DFT results

crystal, symmetry, system, theory, true stress in tension at 11.2% strain [GPa], true stress in tension at 11.6% strain [GPa]
AlN, "P6₃mc, no. 186", "ordered alloy with P substituting for 1 of 8 N atoms, B4 parent lattice, cell formula Al₈N₇P, cell symmetry P3m1, total charge 0, tensile axis [0001], uniaxial stress conditions", RPBE, 25.1, 25.1